First-principles data

Si(100)-(2×1):H,OH in which every dimer carries one OH and one H and every OH sits on the same side of the row, etch step (*Si)2(*SiH)Si(OH) + HF(g) + H2O(g) → (*Si)2SiF(OH) + *SiH2 + H2O(g) (HF breaking the Si-Si dimer bond, with H2O as the proton's relay), in-plane supercell area: 1.18 nm2 by HSE06-D3(BJ)//r2SCAN+rVV10 (remark: not checked against measurements; the surface is metastable, as it has a lower form) => initial-state coadsorption energy E_coads for both molecules (negative values indicate binding) -1.41 eV
Cu_5/m-HfO2(-111) with 2.3 terminal OH/nm² and 2.3 bridging OH/nm², lowest total energy among the structures sampled, no cluster-surface reaction by r2SCAN+rVV10 (remark: this method missed its lab check; the flat form isn't level) => average adatom–adatom binding energy per atom of the cluster, isolated-adatom reference (positive = attractive) 1.14 eV, adatom detachment energy (one atom, final state an isolated adatom) 0.86 eV
α-quartz SiO2(10-10) with 7.6 vicinal silanols per 100 Å², etch step (*O)3Si(OH) + HF(g) + H2O(g) → (*O)3SiF + H2O(g) + H2O(g) (HF replacing OH, with H2O as the proton's relay), lateral cell size: 1.31 nm² by r2SCAN+rVV10 => vibrational zero-point term in the energy of co-adsorption of both unreacted molecules 0.18 eV, ZPE correction to the reaction energy (separated reactants → separated products) 0.00 eV
(V_N + F) near the interface of polar-oriented GaN with overlying Si3N4, 1.2 Å inside the a-Si3N4 layer, measured from interface 1 with the Ga-face (0001) of GaN by r²SCAN (remark: one site in one model; a metastable level in HSE06; the same calculation in HSE06 missed its lab check) => +2/+1 CTL relative to the GaN VBM 1.96 eV, +1/0 CTL relative to the GaN VBM 1.46 eV
clean C54-TiSi2(001), O atom (bonded to C; one of 2 alike) of intact adsorbed dicobalt hexacarbonyl tert-butylacetylene, areal coverage of 0.64 per square nanometer by r2SCAN on r2SCAN+rVV10 geometries (remark: the thin slab distorts; the surface is metastable, as it has a lower form; partly dissociated, with a bond stretched by over 18%) => ground-state QTAIM charge of O -1.14 e, max–min spread in initial-state O 1s chemical shifts among like atoms 0.06 eV
clean ZrN(100) surface, ordered monolayer of the phosphonic acid C12H27O3P (R-PO(OH)2 → RPO3H* + ½ H2, R = dodecyl), 4.77 molecules per square nanometre, with 1 in the computational cell by BEEF-vdW on rev-vdW-DF2 geometries (remark: this kind of calculation missed its lab check; such changes were mostly too negative) => coating-induced work function change 0.26 eV
hexafluorobutadiene adsorbed on fluorinated anatase TiO2(101), with 5.2 terminal F and 5.2 bridging F per nm², coverage 0.86 per nm², intact by r2SCAN+rVV10 (remark: the gap nearly closes, so it's sensitive to the cell and method) => shortest non-bonded adsorbate C to surface F distance 2.79 angstrom
a-Si3N4 surface at coverages of 4.3 nm⁻² for NH2 and 4.3 nm⁻² for NH, etch step (*N)2SiF2 + HF(g) + H2O(g) → (*N)SiF3 + *NH + H2O(g) (HF breaking the Si-N back bond, with H2O as the proton's relay; once the site has reacted with 1 HF; the site also has a dative bond to *NH), at the Si that starts bonded to F at 1.64, F at 1.68, N at 1.86, N at 1.96 and N at 1.96 Å, whose 1.86 Å bond breaks, 1.16 nm² cell by HSE06-D3(BJ)//r2SCAN+rVV10 (remark: one patch of a glass that a learned potential made; one site of one small amorphous model; the surface is metastable, as it has a lower form) => calculated gap between the highest occupied and lowest unoccupied levels of the thin slab before reaction, including surface states 4.63 eV, highest occupied level of the slab relative to the vacuum level before reaction -5.87 eV, position of the slab's lowest empty level prior to reaction, with the vacuum level set to zero -1.24 eV